Computed values

[rev-vdW-DF2//r2SCAN+rVV10] PH3 on bare (11-20)-oriented 4H-SiC, non-dissociative adsorption, θ = 0.93 nm⁻² (remark: the same calculation in r2SCAN+rVV10 missed its lab check; at best metastable, as a reacted form is lower in r2SCAN+rVV10): adsorption energy, defined as E(adsorbate/surface) − E(surface) − E(free adsorbate) = -1.28 eV
[PBEsol on r2SCAN geometries] an extra Pd atom in amorphous MoN, relaxed from the largest voids, mean over sites (remark: the same calculation in r2SCAN missed its lab check; a learned potential made the glass; some hops end in hardly any well; the glass settled further at some sites; single hops understate the barrier to diffusion): min E_m (single hop) = 1.39 eV
[HSE06] interstitial O near the interface of amorphous HfO2 on amorphous InGaZnO4, 5.9 Å into the amorphous InGaZnO4 from interface 2, bonded to 1 In + 1 O + 1 Zn at charge 0, bonded to 1 Ga + 1 In + 1 Zn at charge -2 (remark: one site in one model; a metastable level; its depth differs with its charge; this method missed its lab check): defect level (-1/-2) above E_V of a-InGaZnO4 = 1.40 eV, E_c − E(-1/-2), amorphous InGaZnO4 = 1.22 eV, defect level (-1/-2) above E_V of a-HfO2 = 0.85 eV, E_c − E(-1/-2), amorphous HfO2 = 4.71 eV
[r2SCAN+rVV10] a-Hf2Si2O5N2, reaction Si-O + NH3 → Si-NH2 + H-O of one molecule with one Si-O bond, at one 1.6 Å bond picked as typical, with the attacked Si bonded to 2 O and 2 N, and the leaving O to 1 Si and 2 Hf at angles of 94° and 154° to the bond, with the molecule beside it, before it reacts (remark: a learned potential made the glass; other bonds change too): attacked-Si Bader charge = 3.17 e, Bader charge of the leaving oxygen = -1.51 e, AIM charge on the nitrogen atom from the reactant molecule = -1.27 e, net Bader charge on the transferring H = 0.46 e
[r2SCAN on HSE06 geometries] cubic Y2O3 [#206], chlorine substitutional on oxygen, charge 0, spin 1/2, about C1 symmetry, nucleus: O with 4 Y at 2.23 to 2.29 Å, 3.87 Å from the atom with the most spin: ¹⁷O NQCC = -0.64 MHz, net unpaired spin inside the atomic Voronoi polyhedron = 0.049 electrons
[rev-vdW-DF2] H-terminated Si(100)-(2×1) (one H per dimer atom), band of the antisymmetric deformation of CH3 bonded to C (2 modes per cell) at the reacting site after the step Si-H* + Ru(EtCp)(dmpd) → Si-Ru(EtCp)* + Hdmpd (dmpd = 2,4-dimethylpentadienyl), simulation cell of 1.2 nm² (remark: the product may have lower forms): intensity-weighted mean harmonic frequency = 1434 cm-1
[rev-vdW-DF2//r2SCAN+rVV10] hydroxylated bixbyite In2O3(111) with 3.4 bridging OH/nm², reaction O-In(NMe2)2* + H2O → O-In(NMe2)(OH)* + HNMe2 (co-reactant's ligand exchange; following O-H* + In(NMe2)3 → O-In(NMe2)2* + HNMe2; the grafted In is bonded to two O of the surface), surface supercell of 1.78 nm² (remark: r2SCAN+rVV10 missed its lab check on barriers; a higher saddle may lie on the way; the barrier may be largely the molecule's release from another site): activation energy from the adsorbed state = 0.63 eV, ΔE_TS with reactants at infinite separation as reference = -0.50 eV, E_a,rev (from adsorbed products) = 0.28 eV, effective energy barrier including the desorption step (largest climb from any state to any later state) = 1.08 eV
[PBE0-D3(BJ)//ωB97X-D3(BJ)] gas-phase Mo(CH3)Cl4···Al(CH3)3 adduct formed prior to ligand exchange to Mo(CH3)2Cl3 and Al(CH3)2Cl, multiplicity = 2 (remark: not checked against measurements): relative enthalpy ΔH at 298 K (isolated reactants taken as zero) = -38.4 kJ mol⁻¹